Calculated properties

diamond cubic Si, As interstitial, charge 0, spin 1/2, about Cs symmetry, nucleus: Si with 4 Si at 2.31 to 2.38 Å, 2.83 Å from the atom with the most spin, mean of 2 alike; PBEsol on HSE06 geometries (remark: the isotropic part lacks core polarization); ²⁹Si Fermi contact term: -19.5 MHz; axial component b of the ²⁹Si hyperfine tensor (A∥ = a + 2b): -1.50 MHz
4H-SiC, Ni interstitial, 4H polytype, charge +2, spin 1, about C3v symmetry, nucleus: Si with 4 C at 1.87 to 1.93 Å, 3.78 Å from the atom with the most spin, mean of 3 alike; r²SCAN on HSE06 geometries (remark: the isotropic part lacks core polarization); ²⁹Si Fermi contact term: -5.24 MHz; axial component b of the ²⁹Si hyperfine tensor (A∥ = a + 2b): -1.04 MHz
alpha-quartz SiO2 (space group P3221), vacancy of O, charge +1, spin 1/2, about C1 symmetry, nucleus: Si with 4 O at 1.58 to 1.82 Å, part of the defect, 4.45 Å from the atom with the most spin; PBEsol on HSE06 geometries (remark: this charge is never the stable one; the isotropic part lacks core polarization); ²⁹Si Fermi contact term: -0.21 MHz; axial component b of the ²⁹Si hyperfine tensor (A∥ = a + 2b): -0.28 MHz